Ti4NiGaN2 in P-6m2, #187 by PET-OMat-S (machine-learned potential) -> bulk modulus K 161 GPa
Pt2Ni2Cu5Al in C2, #5 by SevenNet-l3i5 (machine-learned potential) -> bulk modulus K 177 GPa
GaAl3As3Sb in P3m1, #156 by DFT-PBEsol -> bulk modulus K 65 GPa
La2AsSb in P4/mmm, #123 by PET-OMat-S (machine-learned potential) -> bulk modulus K 55 GPa